Computed values

wurtzite AlN, complex formed by Al-site Y and Al-site Si, charge -1, atom: Y with 5 N at 2.16 to 2.94 Å and 1 Si at 2.72 Å, part of the defect; HSE06 ΔSCF on r²SCAN geometries (remark: such values missed their lab check, which had only other elements); core-level Y 3d binding-energy shift (relative to Y on Al's site at charge 0): -1.31 eV